| Compound | Space group | Functional | Density of states within about 0.4 eV of the Fermi level [states/eV per atom] |
|---|---|---|---|
| tetragonal ditantalum silicide (Ta2Si) | I4/mcm | HSE12s | 0.432 |